crystal & space group & system & functional & result \\
\hline
Ta$_{2}$YLuO$_{8}$ & P2, no. 3 & lattice parameters set to LaYTa$_{2}$O$_{8}$ values & r2SCAN meta-GGA & lowest optical phonon at the zone centre (negative if imaginary) 65.11 cm⁻¹; mean electronic relative permittivity 4.279; long-wavelength refractive index (mean over directions) 2.069 \\
Ag$_{3}$Sc$_{2}$ & I4/mmm, no. 139 & at 10 GPa & HSE06 hybrid DFT & lowest optical phonon at the zone centre (negative if imaginary) 107.6 cm⁻¹ \\
NiCo$_{3}$ & Pm$\bar{3}$m, no. 221 & at 1.5 GPa & HISS & lowest optical phonon at the zone centre (negative if imaginary) 167.0 cm⁻¹ \\
Ru$_{7}$Nb & Fmm2, no. 42 & - & PET-MAD-S 1.6 (machine-learned potential) & lowest optical phonon at the zone centre (negative if imaginary) 101.3 cm⁻¹ \\
MgCdGe2P3As & P1 & +3% uniaxial strain along [010] & DFT (PBEsol) & lowest optical phonon at the zone centre (negative if imaginary) 66.63 cm⁻¹ \\
CsRb2As & Fm-3m & - & DFT (PBEsol) & lowest optical phonon at the zone centre (negative if imaginary) 47.80 cm⁻¹; birefringence (extraordinary less ordinary index) 0.000 \\
GaIn$_{3}$B$_{2}$As$_{6}$ & P3m1, no. 156 & - & DFT (PBEsol) & lowest optical phonon at the zone centre (negative if imaginary) 28.82 cm⁻¹ \\
CsSnH & Ama2 & +0.75% shear strain between [010] and [100] & DFT-LDA & lowest optical phonon at the zone centre (negative if imaginary) 44.55 cm⁻¹ \\
Ni$_{2}$SrSi & Pmmn, no. 59 & - & PET-OMat-S (machine-learned potential) & lowest optical phonon at the zone centre (negative if imaginary) 58.94 cm⁻¹ \\
Bi$_{3}$GaZr$_{2}$ & P$\bar{4}$m2, no. 115 & - & DFT (PBEsol) & lowest optical phonon at the zone centre (negative if imaginary) 63.42 cm⁻¹ \\
Al$_{5}$Pt & C2/m, no. 12 & - & EAM (force field) & lowest optical phonon at the zone centre (negative if imaginary) 88.00 cm⁻¹ \\
Ba$_{2}$P & Pnnm, no. 58 & - & PET-OMat-S (machine-learned potential) & lowest optical phonon at the zone centre (negative if imaginary) 44.13 cm⁻¹ \\
ZrCuSiAs-type ZnLaAsO & P4/nmm, no. 129 & - & DFT-LDA & lowest optical phonon at the zone centre (negative if imaginary) 68.57 cm⁻¹ \\
Na2Zn2GeSn & P-6m2 & - & r2SCAN meta-GGA & lowest optical phonon at the zone centre (negative if imaginary) -46.34 cm⁻¹ \\
ZnCd$_{4}$O$_{5}$ & I4, no. 79 & - & DFT (PBEsol) & lowest optical phonon at the zone centre (negative if imaginary) 110.6 cm⁻¹ \\
YInO$_{2}$ & P6$_{3}$/mmc, no. 194 & lattice parameters set to InBiO$_{2}$ values & r2SCAN meta-GGA & lowest optical phonon at the zone centre (negative if imaginary) 47.94 cm⁻¹ \\